non-crystalline Si₀.₇₇Al₀.₁₈Ba₀.₀₅Ox was studied in DFT (r2SCAN) (remark: a learned potential made the glass), where its zero-frequency dielectric constant equals 4.89. Within DFT (r2SCAN), non-crystalline In₀.₆₄Sn₀.₁₈Zn₀.₁₃Si₀.₀₅O₁.₅₅ (remark: a learned potential made the glass) is found to have a zero-frequency dielectric constant of 14.6.